Compound; Case; Functional; Remark; Result
a free-standing (100) film of 6 cation layers cut from non-polar orthorhombic (Pbcn) Hf0.5Zr0.5O2; indexed on a 4.9 × 5.7 × 5.2 Å cell, Hf and Zr in alternate planes, with 1 HF taken up on each face per 30 Å² cell; r2SCAN+rVV10; "not checked against measurements; sensitive to the arrangement of H; the k-mesh can miss a band edge"; electron affinity (from the bulk band edge, mean of both faces) 3.06 eV
a free-standing (001) film of 4 cation layers cut from tetragonal (P42/nmc) HfO2; indexed on a 3.6 × 3.6 × 5.2 Å cell, in-plane lattice relaxed, with areas as cut, bare; one-shot HSE06 on r2SCAN+rVV10 orbitals and geometries; "not checked against measurements; the film left that phase as it relaxed, and what it became depends on the search; the k-mesh can miss a band edge"; electron affinity (mean of both faces) 2.82 eV
a free-standing (110) film of 2 cation layers cut from α-PbO2-type (Pbcn) SnO2; indexed on a 4.7 × 5.7 × 5.2 Å cell, bare; HSE06 on r2SCAN+rVV10 geometries; "not checked against measurements; the k-mesh can miss a band edge"; electron affinity (from the bulk band edge, mean of both faces) 5.73 eV
4-cation-layer free-standing (-201) slab of C2/m θ-Al2O3; indices in the a, b, c = 11.8, 2.9, 5.6 Å setting, adsorbate-free; r2SCAN+rVV10; "not checked against measurements; the k-mesh can miss a band edge"; electron affinity (from the bulk band edge, mean of both faces) 2.32 eV
a free-standing (111) film of 5 cation layers cut from cubic (fluorite, Fm-3m) CeO2; at -2% biaxial strain, bare; one-shot HSE06 on r2SCAN+rVV10 orbitals and geometries; "not checked against measurements; one-shot gaps come out too wide in this compound; the k-mesh can miss a band edge"; "electron affinity (mean of both faces) 2.87 eV; calculated band gap (counting any surface states) 4.52 eV"
polar o-phase (Pca21) ZrO2 (110) film with 8 layers of metal ions and vacuum on both sides; polar axis along c, each face with 1 × (2 N substituted for 3 O) per 37 Å² surface cell; HSE06 on r2SCAN+rVV10 geometries; "not checked against measurements; the k-mesh can miss a band edge"; electron affinity (from the bulk band edge, mean of both faces) 0.66 eV
a free-standing (01-11) film of 6 cation layers cut from hexagonal (P-3m1) La2O3; indexed on a 3.9 × 3.9 × 6.1 Å cell, 2×1 cell, with 3 × (O replaced by 2 F) on each face per 55 Å² cell; r2SCAN+rVV10; "not checked against measurements; the k-mesh can miss a band edge"; electron affinity (from the bulk band edge, mean of both faces) 2.29 eV
unsupported (101) slab of rutile GeO2 (space group P42/mnm) containing 6 cation layers; 2×1 lateral supercell (A = 46 Å²), top and bottom surfaces each carrying 5 HF; r2SCAN+rVV10; "not checked against measurements; some molecules are loosely bound and turn easily; sensitive to the arrangement of H; the k-mesh can miss a band edge"; "electron affinity (from the bulk band edge, face with the higher vacuum level) 5.66 eV; electron affinity (from the bulk band edge, face with the lower vacuum level) 5.14 eV"